DFT results

When I4NbORb (C2, monoclinic) is calculated with optB86b-vdW, the atomic volume is 33.5 Å3/atom.
When AsBa3La9Se15 (R3, rhombohedral) is calculated with r2SCAN+rVV10, the static εr is 20.2.
When RhSn (P213) is calculated with PBEsol, the line resistivity at 8 nm linewidth and 300 K (square cross-section) is 118.9 μΩ·cm.
We ran HSE06 with spin-orbit coupling on 1T-zirconium ditelluride and found that its SOC-included electronic gap at the HSE06 level is 0.00 eV and its E_inv (HSE06, negative for inverted bands) is 0.30 eV.